DFT results

The reaction ZrCl4 → ZrCl3* + Cl* at a full inhibitor layer of aniline (bound by aniline → C6H6N* + ½ H2; 4.5 per nm²) on clean TiN(100) (cell footprint 1.78 nm², gas pressure set to 10 Pa) was studied in transition-state theory on rev-vdW-DF2//r²SCAN+rVV10 (remark: not checked against measurements; from a constrained structure, not a true saddle; other bonds change too; the inhibitors move aside, over an unknown barrier; the top may be a constrained point on the way into the layer; with estimated vibrations), where its decadic logarithm of the rate coefficient in s⁻¹ for reaction out of the adsorbed state at 250 °C equals -3.0.

Within r²SCAN+rVV10, tetrakis(dimethylamido)hafnium adsorbed on a full inhibitor layer of CF3COOH (bound by CF3COOH + OH* → C2O2F3* + H2O; 4.2 per nm²) on amorphous HfO₂ with 6.7 OH per 100 Å² of surface (slab cell with a surface area of 1.19 nm²) (remark: one patch of a glass that a learned potential made) is found to have a minimum distance between hydrogen atoms of the molecule and surface hydrogen atoms of 1.83 Å and a vertical distance of the precursor's Hf above the undisturbed layer's highest heavy atom of 1.8 Å.